RbNaSiO$_3$ (space group Pna2$_1$, No. 33) by r2SCAN => mass density 3.56 g/cm3, ΔE vs. competing phases -8 meV/atom, cohesive energy of the solid 5.04 eV per atom
TiTaMo$_2$ (space group Fm-3m, No. 225) by r2SCAN => mass density 10.79 g/cm3, cohesive energy of the solid 6.08 eV per atom, DOS at the Fermi level 1.193 per eV per atom